Within r²SCAN, aluminum at the Σ3 (112)[11̄0] symmetric tilt grain boundary in fcc iridium (ground-state solute position, one solute per 0.72 nm² of boundary) is found to have a nearest Ir neighbor distance of the Al solute of 2.59 angstrom, a Bader charge of the Al solute of 2.29 e and a Voronoi volume of the Al solute of 14.2 Å^3.